{"compound": "LT-PtTiGe (110)", "system": "8.5 Å slab", "method": "PET-OMAD-S (machine-learned potential)", "E_surf [J m⁻²]": 2.01}